{"compound": "Na4AgCl5", "space_group": "C2/m", "system": "Te(Cl) (site 2 of 3), 1/15 substitution", "method": "TASK", "net spin magnetization integrated over the cell [μ_B]": 1, "largest on-site spin moment [μ_B]": 0.390}
{"compound": "BeZnTeS", "space_group": "Cm", "method": "mTASK", "remark": "doubtful", "hole effective mass mh* harmonically averaged over directions [m0]": 0.359}